First-principles data

crystal; space group; method; k_film(248 nm); index of refraction of the film at 248 nm
monoclinic Fe2O(SO4)2; #12; r2SCAN+U with the gap of HSE06, with independent particles; 0.70; 1.92
Mn2Co4GaGe; P4/mmm; r2SCAN, with independent particles; 2.00; 1.91